Simulation summary

PBEsol ΔSCF on r2SCAN+rVV10 geometries run on clean C54 TiSi2(001) surface, surface Ti atom (bonded to 4 Si, and to 2 O and Ru of the adsorbate; level with the adsorbate-free surface's top heavy atom) beside reacted RuO4 (split into O3Ru (on Si and Ti) and O (on Si and Ti)), θ = 0.64 nm⁻² (remark: its lab check passed, but had no case like this; the thin slab distorts; the surface is metastable, as it has a lower form; its calibration, in a metal, may not carry over; other products may be lower) finished: Ti 2p3/2 XPS peak position on a Fermi-referenced binding-energy scale calibrated with one measured line = 454.27 eV